Computed values

With HSE06+D3(BJ), we obtain for C50H56F4N4O2 (P-1) (remark: doubtful: the cell isn't fully relaxed) a volume of 9.1 Å^3/atom. With DFT (PBEsol), we obtain for Zr$_{2}$Ti$_{2}$Ge$_{3}$ (#12) a density of states within about 0.2 eV of the Fermi energy of 0.626 states/eV per atom. Calculations on L12 Fe$_{3}$Pt (#221) ((111) biaxial strain, ε = -0.5%) with LAK yield a density of states within about 0.2 eV of the Fermi energy of 0.852 states/eV per atom, an average Fermi velocity of 3.097 10⁵ m/s, a spin polarization around the Fermi energy of -79.12 % and a highest spin magnetic moment among all atomic sites of 3.145 Bohr magnetons. As measured, unstrained Fe3Pt (ordered fcc, Pm-3m) has an ordered moment of 2.7 μB (for Fe). Calculations on HfVS$_{2}$Se$_{2}$ (#164) with DFT (LDA) yield a density of states within about 0.2 eV of the Fermi energy of 0.419 states/eV per atom, a spin polarization around the Fermi energy of 5.19 %, a highest spin magnetic moment among all atomic sites of 0.569 Bohr magnetons, a magnetocrystalline anisotropy energy density (positive for an easy axis) of -0.107 MJ/m³ and an orbital moment of the most magnetic element of -0.003 Bohr magnetons. With RS-DDH, we obtain for Rb$_{2}$K$_{2}$ZnP$_{2}$ (#166) (+2.4% [1-100] uniaxial strain) a calculated E$_{g}$ of 1.87 eV. Calculations on IrI3 (P-31m) with r2SCAN+rVV10 yield an elastic stiffness constant C$_{11}$ of 65.74 GPa, an elastic stiffness constant C$_{12}$ of 20.81 GPa, an elastic stiffness constant C$_{13}$ of 5.11 GPa, an elastic stiffness constant C$_{33}$ of 20.74 GPa and an elastic stiffness constant C$_{44}$ of 0.16 GPa. Calculations on orthorhombic CaCl$_{2}$ (#58) with DFT (LDA) yield a calculated E$_{g}$ of 5.20 eV. As measured, it has a band gap of 10.5 eV (single crystal, XPS and quantum yield). Calculations on PdAg$_{2}$Cu$_{3}$Sn$_{6}$ (#156) with AM05 yield a volume of 19.8 Å^3/atom.